Simulation summary

1. SrZnSb₂ [I4/mmm]: HSE06 (remark: doubtful: it includes the strain energy of another functional's geometry) enthalpy of formation -0.7 eV atom⁻¹
2. Nb₆PtAg [Pm3̄], gold at the platinum position (AuPt), 1 in every 4 substituted: r2SCAN DOS within ~0.4 eV of E_F 1.043 states/eV per atom
3. MgLa2IrO6, (010) film, about 8 Å thick: PBEsol workfunction 4.6 eV
4. Rb₂TcCl₆ [Fm3̄m], bromine at the chlorine position (BrCl), 1 in every 24 substituted: r²SCAN+SOC DOS within ~0.4 eV of E_F 0.842 states/eV per atom
5. ScCoH₃ [Cmcm], neutral missing scandium atom (VSc), 40-atom supercell, referenced to the pure elements: r2SCAN (remark: doubtful: it includes the strain energy of another functional's geometry) E_f 4.5 eV
6. Ag₂Cu₇Al₃ [Imm2], neutral missing aluminum atom (VAl) (next to 2 Ag and 10 Cu), supercell size: 36 atoms: HSEsol DOS within ~0.4 eV of E_F 0.239 states/eV per atom
7. Sr₂Au₄AgSn₃ [P4̄m2], neutral missing gold atom (VAu) (site 1 of 3), supercell size: 30 atoms: r2SCAN DOS within ~0.4 eV of E_F 0.385 states/eV per atom
8. Fe₄CoPtNi₂ [Pmm2]: PBEsol DOS within ~0.4 eV of E_F 1.043 states/eV per atom, spin polarization near E_F -21.97 %, maximum local spin moment 2.674 Bohr magnetons